crystal	space group	case	functional	energy relative to the unstrained structure [meV/atom]	average in-plane normal stress (+ tensile, − compressive) [GPa]
LaMn2GeSi	I4mm	+0.5% biaxial strain in the (001) plane	PET-OMat-S (machine-learned potential)	0.402	0.719
tetragonal RuRhCo<sub>2</sub>Al<sub>4</sub>	#139	-0.75% biaxial strain in the (001) plane	SevenNet-l3i5 (machine-learned potential)	1.229	-2.091